Relaxed structures from a DFT study of the etch step (*Ge)2(*GeH)Si(OH) + HCl(g) → (*Ge)(*GeH)SiCl(OH) + *GeH (HCl breaking the Si-Ge back bond) on Si0.5Ge0.5(100), with OH on each dimer's Si and H on its Ge, on alternate sides of the row

They can include metastable forms, forms that only their symmetry keeps from distorting, and reference structures, such as a clean host or a free molecule. Many lattices were held, and may come from another functional. Learned potentials proposed many of the starting structures, and made any amorphous part.

A slab (1 Cl, 28 Ge, 25 H, 4 O and 28 Si atoms), relaxed in r2SCAN+rVV10 with the first 32 atoms held:
86
Lattice="11.0667 0 0 0 11.0667 0 0 0 25" pbc="T T F"
H 3.598 0.842 6.015
H 9.121 0.841 6.005
H 4.704 1.916 6.021
H 10.257 1.954 6.036
H 0.807 3.582 6.037
H 6.372 3.599 6.016
H 1.93 4.685 6.029
H 7.483 4.721 6.046
H 9.133 6.326 6.044
H 3.584 6.371 6
H 4.724 7.489 6.036
H 10.237 7.505 6.044
H 0.831 9.102 6.049
H 6.342 9.119 6.042
H 1.928 10.234 6.016
H 7.467 10.225 6.018
Ge 2.767 0 6.959
Ge 8.3 0 6.959
Si 0 2.767 6.959
Ge 5.533 2.767 6.959
Ge 2.767 5.533 6.959
Si 8.3 5.533 6.959
Si 0 8.3 6.959
Si 5.533 8.3 6.959
Si 1.383 1.383 8.343
Ge 6.917 1.383 8.343
Si 4.15 4.15 8.343
Ge 9.683 4.15 8.343
Si 1.383 6.917 8.343
Si 6.917 6.917 8.343
Ge 4.15 9.683 8.343
Ge 9.683 9.683 8.343
Si 2.721 2.809 9.674
Si 0.051 5.515 9.705
Ge 5.542 5.527 9.728
Ge 2.756 8.276 9.747
Si 8.254 8.302 9.69
Si 5.545 11.052 9.718
Ge 0.001 0.043 9.766
Ge 8.335 2.738 9.794
Ge 4.113 1.39 10.997
Ge 9.662 6.9 10.995
Si 1.363 4.127 11.132
Si 6.94 4.158 11.079
Si 1.403 9.703 11.068
Si 9.718 1.395 11.236
Ge 4.169 6.915 11.224
Ge 6.904 9.67 11.17
Ge 5.532 2.776 12.39
Si 8.286 5.536 12.379
Ge 11.052 8.329 12.377
Si 2.772 11.053 12.375
Si 0.041 2.759 12.58
Ge 2.734 5.484 12.611
Si 5.54 8.306 12.645
Ge 8.335 11.061 12.642
Si 1.456 1.291 13.828
Ge 9.638 4.214 13.872
Si 6.981 6.838 13.85
Ge 1.306 6.983 13.923
Si 9.771 9.616 13.927
Si 4.086 9.761 13.852
Ge 6.825 1.424 13.956
Ge 4.208 4.078 13.974
Si 4.99 0.432 15.141
Si 6.041 5.09 15.137
Si 10.55 6.031 15.118
Ge 8.806 7.766 15.123
Ge 2.252 8.884 15.134
Si 0.489 10.618 15.091
Ge 3.249 2.172 15.172
Ge 7.763 3.326 15.176
O 0.144 0.136 16.6
H 2.813 2.513 16.614
H 8.165 2.986 16.629
H 8.395 8.117 16.578
H 2.648 8.523 16.587
O 5.556 5.528 16.661
O 10.946 5.528 16.671
O 5.358 10.927 16.655
H 0.56 6.041 17.121
H 6.177 6.043 17.186
H 10.59 10.72 17.153
H 5.646 0.506 17.307
H 10.593 4.111 17.739
Cl 10.434 3.193 18.65

A slab (1 Cl, 28 Ge, 25 H, 4 O and 28 Si atoms), relaxed in r2SCAN+rVV10 with the first 32 atoms held:
86
Lattice="11.0667 0 0 0 11.0667 0 0 0 25" pbc="T T F"
H 3.598 0.842 6.015
H 9.121 0.841 6.005
H 4.704 1.916 6.021
H 10.257 1.954 6.036
H 0.807 3.582 6.037
H 6.372 3.599 6.016
H 1.93 4.685 6.029
H 7.483 4.721 6.046
H 9.133 6.326 6.044
H 3.584 6.371 6
H 4.724 7.489 6.036
H 10.237 7.505 6.044
H 0.831 9.102 6.049
H 6.342 9.119 6.042
H 1.928 10.234 6.016
H 7.467 10.225 6.018
Ge 2.767 0 6.959
Ge 8.3 0 6.959
Si 0 2.767 6.959
Ge 5.533 2.767 6.959
Ge 2.767 5.533 6.959
Si 8.3 5.533 6.959
Si 0 8.3 6.959
Si 5.533 8.3 6.959
Si 1.383 1.383 8.343
Ge 6.917 1.383 8.343
Si 4.15 4.15 8.343
Ge 9.683 4.15 8.343
Si 1.383 6.917 8.343
Si 6.917 6.917 8.343
Ge 4.15 9.683 8.343
Ge 9.683 9.683 8.343
Si 2.722 2.824 9.673
Si 0.056 5.517 9.705
Ge 5.512 5.542 9.737
Si 8.268 8.301 9.688
Si 5.546 11.052 9.717
Ge 0.015 0.01 9.758
Ge 8.325 2.749 9.784
Ge 2.75 8.276 9.758
Ge 4.113 1.402 10.983
Ge 9.683 6.91 11.001
Si 1.368 4.141 11.144
Si 6.923 4.174 11.065
Si 1.393 9.674 11.107
Si 9.719 1.371 11.174
Ge 6.913 9.664 11.159
Ge 4.126 6.914 11.27
Si 8.287 5.548 12.347
Ge 5.523 2.796 12.384
Si 2.782 11.063 12.36
Si 0.043 2.708 12.5
Ge 11.053 8.29 12.459
Ge 8.338 0.022 12.607
Si 5.564 8.298 12.634
Ge 2.666 5.503 12.721
Ge 9.619 4.131 13.721
Si 1.471 1.317 13.812
Si 7.014 6.836 13.849
Si 4.153 9.806 13.798
Ge 6.853 1.462 13.936
Si 9.76 9.669 13.913
Ge 4.226 4.099 13.994
Ge 1.257 7.025 14.143
H 10.566 5.099 14.446
Si 0.537 10.616 15.043
Si 5.037 0.451 15.114
Si 6.085 5.091 15.15
Ge 2.37 8.966 15.111
Ge 3.281 2.172 15.158
Ge 7.821 3.339 15.16
Ge 8.651 7.97 15.202
Si 10.704 6.956 16.013
H 7.973 8.567 16.463
H 2.832 2.478 16.609
H 8.254 2.962 16.595
H 2.788 8.739 16.578
O 0.045 10.902 16.625
O 5.39 10.932 16.624
O 5.618 5.52 16.68
Cl 10.596 5.219 17.13
H 11.029 8.971 17.081
H 0.666 0.313 17.186
H 5.819 0.47 17.237
H 6.219 6.075 17.188
O 0.119 8.017 17.17

A slab (1 Cl, 28 Ge, 25 H, 4 O and 28 Si atoms), relaxed in r2SCAN+rVV10 with the first 32 atoms held:
86
Lattice="11.0667 0 0 0 11.0667 0 0 0 25" pbc="T T F"
H 3.598 0.842 6.015
H 9.121 0.841 6.005
H 4.704 1.916 6.021
H 10.257 1.954 6.036
H 0.807 3.582 6.037
H 6.372 3.599 6.016
H 1.93 4.685 6.029
H 7.483 4.721 6.046
H 9.133 6.326 6.044
H 3.584 6.371 6
H 4.724 7.489 6.036
H 10.237 7.505 6.044
H 0.831 9.102 6.049
H 6.342 9.119 6.042
H 1.928 10.234 6.016
H 7.467 10.225 6.018
Ge 2.767 0 6.959
Ge 8.3 0 6.959
Si 0 2.767 6.959
Ge 5.533 2.767 6.959
Ge 2.767 5.533 6.959
Si 8.3 5.533 6.959
Si 0 8.3 6.959
Si 5.533 8.3 6.959
Si 1.383 1.383 8.343
Ge 6.917 1.383 8.343
Si 4.15 4.15 8.343
Ge 9.683 4.15 8.343
Si 1.383 6.917 8.343
Si 6.917 6.917 8.343
Ge 4.15 9.683 8.343
Ge 9.683 9.683 8.343
Si 2.721 2.81 9.674
Si 0.052 5.514 9.705
Ge 5.54 5.526 9.73
Ge 2.754 8.276 9.745
Si 8.257 8.301 9.688
Si 5.545 11.052 9.719
Ge 0.001 0.043 9.767
Ge 8.333 2.739 9.792
Ge 4.113 1.394 10.996
Ge 9.663 6.898 10.995
Si 1.365 4.129 11.135
Si 6.94 4.158 11.08
Si 1.398 9.697 11.069
Si 9.72 1.401 11.235
Ge 4.161 6.913 11.224
Ge 6.907 9.67 11.167
Ge 5.532 2.777 12.394
Si 8.29 5.533 12.378
Ge 11.055 8.317 12.384
Si 2.77 11.052 12.368
Si 0.035 2.77 12.584
Ge 2.723 5.49 12.622
Si 5.54 8.303 12.631
Ge 8.34 11.066 12.637
Si 1.455 1.296 13.824
Si 6.981 6.84 13.834
Si 4.091 9.76 13.832
Ge 9.647 4.232 13.886
Si 9.761 9.61 13.922
Ge 6.836 1.43 13.956
Ge 4.212 4.086 13.978
Ge 1.284 6.967 13.952
Si 0.513 10.579 15.049
Si 5.005 0.419 15.128
Si 6.047 5.101 15.137
Ge 8.777 7.784 15.126
Ge 2.279 8.863 15.118
Ge 3.266 2.162 15.159
Ge 7.77 3.333 15.178
Si 10.518 6.049 15.18
H 2.821 2.479 16.61
H 8.169 2.985 16.633
H 8.315 8.158 16.553
H 2.672 8.556 16.579
O 5.361 10.904 16.64
O 0.067 10.983 16.633
O 5.577 5.553 16.66
O 10.848 5.566 16.724
H 0.593 0.606 17.055
H 6.132 6.194 17.117
H 5.823 0.429 17.241
H 11.026 6.29 17.34
H 11.001 9.629 17.64
Cl 10.939 8.555 18.415

A slab (1 Cl, 28 Ge, 25 H, 4 O and 28 Si atoms), relaxed in r2SCAN+rVV10 with the first 32 atoms held:
86
Lattice="11.0667 0 0 0 11.0667 0 0 0 25" pbc="T T F"
H 3.598 0.842 6.015
H 9.121 0.841 6.005
H 4.704 1.916 6.021
H 10.257 1.954 6.036
H 0.807 3.582 6.037
H 6.372 3.599 6.016
H 1.93 4.685 6.029
H 7.483 4.721 6.046
H 9.133 6.326 6.044
H 3.584 6.371 6
H 4.724 7.489 6.036
H 10.237 7.505 6.044
H 0.831 9.102 6.049
H 6.342 9.119 6.042
H 1.928 10.234 6.016
H 7.467 10.225 6.018
Ge 2.767 0 6.959
Ge 8.3 0 6.959
Si 0 2.767 6.959
Ge 5.533 2.767 6.959
Ge 2.767 5.533 6.959
Si 8.3 5.533 6.959
Si 0 8.3 6.959
Si 5.533 8.3 6.959
Si 1.383 1.383 8.343
Ge 6.917 1.383 8.343
Si 4.15 4.15 8.343
Ge 9.683 4.15 8.343
Si 1.383 6.917 8.343
Si 6.917 6.917 8.343
Ge 4.15 9.683 8.343
Ge 9.683 9.683 8.343
Si 2.72 2.811 9.674
Si 0.051 5.516 9.704
Ge 5.538 5.528 9.727
Ge 2.753 8.277 9.745
Si 8.256 8.302 9.69
Si 5.546 11.052 9.719
Ge 0.001 0.042 9.766
Ge 8.335 2.738 9.794
Ge 4.11 1.39 10.995
Ge 9.665 6.902 10.996
Si 1.36 4.128 11.133
Si 6.939 4.16 11.076
Si 1.398 9.698 11.07
Si 9.721 1.397 11.236
Ge 4.164 6.915 11.223
Ge 6.906 9.672 11.17
Ge 5.531 2.775 12.387
Si 8.29 5.534 12.374
Ge 11.053 8.323 12.389
Si 2.768 11.053 12.372
Si 0.036 2.765 12.582
Ge 2.719 5.495 12.614
Si 5.536 8.309 12.636
Ge 8.343 11.06 12.643
Si 1.445 1.283 13.826
Si 6.988 6.849 13.833
Si 4.084 9.762 13.843
Ge 9.652 4.239 13.876
Si 9.765 9.607 13.937
Ge 6.833 1.43 13.951
Ge 4.192 4.074 13.965
Ge 1.298 6.983 13.951
Si 5.007 0.421 15.129
Si 6.045 5.089 15.087
Ge 8.794 7.767 15.14
Ge 2.266 8.885 15.142
Si 0.485 10.598 15.096
Ge 3.256 2.151 15.159
Ge 7.775 3.333 15.168
Si 10.547 6.045 15.178
H 2.825 2.487 16.608
H 8.151 3.007 16.633
O 5.554 5.572 16.63
H 8.347 8.134 16.575
H 2.676 8.544 16.592
O 5.374 10.914 16.641
O 11.054 11.033 16.617
O 10.881 5.633 16.737
H 0.748 5.581 16.989
H 6.141 6.176 17.1
H 0.619 0.441 17.166
H 5.898 0.419 17.21
H 4.017 5.533 17.295
Cl 2.874 5.51 17.966

A slab (1 Cl, 28 Ge, 25 H, 4 O and 28 Si atoms), relaxed in r2SCAN+rVV10 with the first 32 atoms held:
86
Lattice="11.0667 0 0 0 11.0667 0 0 0 25" pbc="T T F"
H 3.598 0.842 6.015
H 9.121 0.841 6.005
H 4.704 1.916 6.021
H 10.257 1.954 6.036
H 0.807 3.582 6.037
H 6.372 3.599 6.016
H 1.93 4.685 6.029
H 7.483 4.721 6.046
H 9.133 6.326 6.044
H 3.584 6.371 6
H 4.724 7.489 6.036
H 10.237 7.505 6.044
H 0.831 9.102 6.049
H 6.342 9.119 6.042
H 1.928 10.234 6.016
H 7.467 10.225 6.018
Ge 2.767 0 6.959
Ge 8.3 0 6.959
Si 0 2.767 6.959
Ge 5.533 2.767 6.959
Ge 2.767 5.533 6.959
Si 8.3 5.533 6.959
Si 0 8.3 6.959
Si 5.533 8.3 6.959
Si 1.383 1.383 8.343
Ge 6.917 1.383 8.343
Si 4.15 4.15 8.343
Ge 9.683 4.15 8.343
Si 1.383 6.917 8.343
Si 6.917 6.917 8.343
Ge 4.15 9.683 8.343
Ge 9.683 9.683 8.343
Si 2.72 2.811 9.674
Si 0.051 5.516 9.704
Ge 5.54 5.527 9.728
Ge 2.754 8.276 9.746
Si 8.257 8.302 9.69
Si 5.546 11.052 9.718
Ge 0.002 0.042 9.766
Ge 8.334 2.737 9.793
Ge 4.112 1.389 10.994
Ge 9.667 6.904 10.998
Si 1.361 4.129 11.133
Si 6.941 4.16 11.076
Si 1.399 9.698 11.07
Si 9.721 1.396 11.235
Ge 4.165 6.914 11.224
Ge 6.907 9.672 11.169
Ge 5.534 2.775 12.386
Si 8.293 5.534 12.375
Ge 11.055 8.324 12.392
Si 2.77 11.051 12.371
Si 0.037 2.764 12.581
Ge 2.719 5.495 12.616
Si 5.538 8.308 12.637
Ge 8.344 11.059 12.643
Si 1.448 1.283 13.822
Si 6.992 6.85 13.834
Si 4.084 9.758 13.844
Ge 9.654 4.236 13.878
Si 9.768 9.609 13.939
Ge 6.833 1.428 13.951
Ge 4.196 4.075 13.963
Ge 1.297 6.981 13.954
Si 5.005 0.42 15.127
Si 6.05 5.087 15.085
Ge 8.798 7.767 15.143
Ge 2.264 8.884 15.145
Si 0.488 10.604 15.096
Ge 3.258 2.153 15.154
Ge 7.777 3.33 15.169
Si 10.546 6.043 15.182
H 2.825 2.481 16.604
H 8.15 3.006 16.636
O 5.555 5.571 16.627
H 8.347 8.13 16.578
H 2.672 8.544 16.595
O 5.368 10.918 16.643
O 11.063 11.051 16.616
O 10.88 5.635 16.743
H 0.748 5.578 16.989
H 0.609 0.514 17.135
H 6.134 6.181 17.098
H 5.882 0.43 17.214
H 4.024 5.5 17.284
Cl 2.875 5.43 17.943
